Calculated properties

monoclinic CaZr5N6(010) [No. 12], film thickness 4.9 Å by HISS (remark: doubtful: it includes the strain energy of another functional's geometry) => surface energy γ 3.67 J m⁻²
TaNi2Al [Fm-3m], (110) surface, 8.4 Å film by LDA (remark: doubtful: it includes the strain energy of another functional's geometry) => surface energy γ 2.39 J m⁻²
YWN3 [C2/m], (010) surface, 3.6 Å film by MS-PBEl (remark: doubtful: it includes the strain energy of another functional's geometry) => surface energy γ 0.97 J m⁻²
tetragonal ScHf4Rh5(110) [No. 123], film thickness 4.6 Å by HISS (remark: doubtful: it includes the strain energy of another functional's geometry) => surface energy γ 1.57 J m⁻²
Ni3GeSe4 [I-42m], (100) surface, 10.7 Å film by vdW-DF-cx (remark: doubtful: it includes the strain energy of another functional's geometry) => surface energy γ 0.69 J m⁻²
CaF2-type platinum dialuminide(311), film thickness 10.7 Å by r2SCAN => surface energy γ 1.86 J m⁻²
orthorhombic CuTiGe(010) [No. 62], film thickness 7.6 Å by LDA (remark: doubtful: it includes the strain energy of another functional's geometry) => surface energy γ 2.17 J m⁻²
orthorhombic Hf2Nb2CN2(100) [No. 44], film thickness 11.0 Å by r²SCAN+SOC (remark: doubtful: it includes the strain energy of another functional's geometry) => surface energy γ 1.74 J m⁻²
monoclinic TiSiNbGe3(100) [No. 5], film thickness 6.4 Å by rev-vdW-DF2 (remark: doubtful: it includes the strain energy of another functional's geometry) => surface energy γ 1.70 J m⁻²
wurtzite manganese telluride(11-20), film thickness 4.4 Å by LDA (remark: not the ground state; doubtful: it includes the strain energy of another functional's geometry) => surface energy γ 0.48 J m⁻²
monoclinic Co2Cu5(100) [No. 12], film thickness 8.2 Å by PBEsol => surface energy γ 2.14 J m⁻²
rhombohedral AuSn2Sb(11-20) [No. 166], film thickness 4.2 Å by HSE06 (remark: doubtful: it includes the strain energy of another functional's geometry) => surface energy γ 0.39 J m⁻²
ScTlGeCl6 [P312], (11-20) surface, 13.4 Å film by HSE06 => surface energy γ 0.10 J m⁻²
orthorhombic In3P2Sb(110) [No. 36], film thickness 4.2 Å by r2SCAN => surface energy γ 0.44 J m⁻²
rhombohedral CoAlF6(10-10) [No. 148], film thickness 4.3 Å by r²SCAN+rVV10 (remark: doubtful: it includes the strain energy of another functional's geometry) => surface energy γ 0.51 J m⁻²
tetragonal CrZn4(110) [No. 87], film thickness 12.6 Å by HSE12s (remark: doubtful: it includes the strain energy of another functional's geometry) => surface energy γ 0.93 J m⁻²
trigonal KRuTeO6(11-20) [No. 149], film thickness 5.2 Å by HSE06 (remark: not the ground state) => surface energy γ 0.39 J m⁻²
hexagonal AuIn(10-10) [No. 194], film thickness 14.9 Å by r2SCAN => surface energy γ 0.65 J m⁻²
tetragonal KCuFCl2(100) [No. 140], film thickness 3.5 Å by HSE06 (remark: doubtful: it includes the strain energy of another functional's geometry) => surface energy γ 0.13 J m⁻²
orthorhombic diniobium carbide(010) [No. 62], film thickness 7.7 Å by HSE06 (remark: doubtful: it includes the strain energy of another functional's geometry) => surface energy γ 3.38 J m⁻²
Mg2NbPd3 [P4/mmm], (101) surface, 11.3 Å film by PET-OMat-S (machine-learned potential) => surface energy γ 1.50 J m⁻²
tetragonal La4CoBi2(100) [No. 139], film thickness 12.4 Å by PBEsol => surface energy γ 0.77 J m⁻²
Rh2Ni [Pmmn], (001) surface, 15.5 Å film by r²SCAN+rVV10 => surface energy γ 2.84 J m⁻²
tetragonal MgSc3Ru2(110) [No. 123], film thickness 9.1 Å by PBEsol => surface energy γ 1.70 J m⁻²